Computed values

Q: What does r2SCAN with core polarisation give for the NV⁻ defect with cap-site Si and back-site Si in diamond strained by (0%, 0%, −1%) at 1% ¹³C and 10% ²⁹Si abundance?
A: The contact coupling a of ¹³C at C1 is 159 MHz.

Task: estimate the VASP (HSE06) and PyCCE result for VV⁰ in 3C-SiC with back Sn at (0, −2, −2)% strain, 2% ¹³C and 2.5% ²⁹Si.
Answer: contact coupling a of ¹³C at C1 100 MHz, nuclear memories per centre 0.438 and Ramsey time T2* 2.06 µs